(111) tetragonal CuMnAs surface; r²SCAN; work function 4.37 eV
(112) orthorhombic CoMnSi surface [Pnma, orthorhombic]; r²SCAN; work function 4.61 eV
manganese chromium vanadium telluride (MnCr₂VTe₆) [P3̄1c, trigonal], (112̄0) surface; r²SCAN; work function 5.25 eV
MnP-type NiSi [Pnma], (012) surface, no spin; r²SCAN; work function 4.67 eV; vs expt.: NiSi (Pnma): work function = 4.84 eV (approximate value)